Simulation summary

r2SCAN + spin-orbit coupling gives holes in HfPdSi (space group Pnma) (remark: The undoped crystal's own electrons and holes change the coefficient by 10 μV/K or more up to 10²⁰ per cm³ at 300 K, up to 10²¹ at 600 K and up to 10²¹ at 900 K, and the second set's often at heavier doping and lower temperature too. Those values, of which some even have their sign reversed, hang on the overlap, and on giving electrons and holes the same relaxation time. HSE06 gives these bands no gap) a thermoelectric power at 300 K and a carrier density of 1e+18 cm⁻³ of -1 μV/K, a thermoelectric power at 300 K and a carrier density of 1e+19 cm⁻³ of 1 μV/K, a thermoelectric power at 300 K and a carrier density of 1e+20 cm⁻³ of 16 μV/K and a thermoelectric power at 300 K and a carrier density of 1e+21 cm⁻³ of 51 μV/K.